DFT results

r²SCAN gives AgCu₃I₄(103) (I4̄2m) (remark: perhaps lowered by a distortion) a surface energy of 0.16 J/m². r2SCAN+rVV10 predicts that Fr₂Sc₄O₇(010) (P2₁/c) has a surface energy of 0.39 J/m². r²SCAN predicts that Si₂BP(114) (I4̄2d) (remark: may be polar) has a surface energy of 1.76 J/m². r²SCAN predicts that ScFeCo(103) (Imma) has a surface energy of 2.17 J/m². r²SCAN gives Sm₂ReBC(101) (Pnma) a surface energy of 1.45 J/m². r²SCAN predicts that NaZr₅N₇(130) (Cmcm) has a surface energy of 1.38 J/m². r²SCAN predicts that NaV₃N₄(011̄1) (P3̄m1) has a surface energy of 0.82 J/m². r²SCAN gives Sr₁₆Sn₇WO₃₂(001) (P2/m) (remark: may be polar) a surface energy of 0.83 J/m². r²SCAN predicts that SrLa₂O₄(211) (Fd3̄m) (remark: may be polar) has a surface energy of 0.97 J/m². r²SCAN gives Pt₂CuAl(112) (P4/mmm) a surface energy of 1.94 J/m². r²SCAN predicts that the (110) surface of Ba4Ir3Si20 (Pm-3n) has a surface energy of 0.91 J/m². r²SCAN gives theta-aluminum trifluoride(211) a surface energy of 1.17 J/m². r²SCAN gives RbCu₃Te₂(011̄1) (P3̄m1) a surface energy of 0.21 J/m². r2SCAN+rVV10 predicts that ordered RhCd₀.₁₂₅Zn₀.₈₇₅Sb(111) (Fm3̄m) has a surface energy of 1.18 J/m². r²SCAN gives Ca₂Pb₂YInTe₆(001) (C2/m) a surface energy of 0.25 J/m². r2SCAN+rVV10 gives Tb₂CdTe₄(311) (Fd3̄m) a surface energy of 0.61 J/m². r²SCAN predicts that Sc₂Ni₁₂Ge₇(101̄0) (P6̄) (treated as non-magnetic) has a surface energy of 1.59 J/m². r²SCAN gives the (110) surface of Zn3BeSe4 (P-43m) a surface energy of 0.44 J/m². r²SCAN predicts that A15 V₃Ni(221) has a surface energy of 2.88 J/m². r²SCAN predicts that TiSi2-type RuAl₂(111) has a surface energy of 2.23 J/m². r²SCAN gives the (11-3) surface of Ag3Au6Zn (P21/m) a surface energy of 0.88 J/m². r²SCAN predicts that the (10-13) surface of ZnWN2 (P63mc) (remark: may be polar) has a surface energy of 2.20 J/m². r2SCAN+rVV10 gives BiSbS₃(201) (Pnma) a surface energy of 0.34 J/m². r²SCAN gives Na₂Nb₆C₃O₆(0001) (P6₃/mcm) a surface energy of 0.60 J/m².